Compound	Symmetry	Case	Functional	N(E) within ~0.4 eV of EF [states/eV per atom]
Ti5GaSi2	I4/mcm	neutral Si vacancy, 32-atom cell	optPBE-vdW	1.191
TiSn2PtS8	#10	-	DFT (LDA)	0.230
In4GaAs3N2	#12	-	SCAN+rVV10	0.327
khatyrkite (Al2Cu)	-	vanadium substitutional on Cu, 12.5% V doping	DFT (LDA)	0.412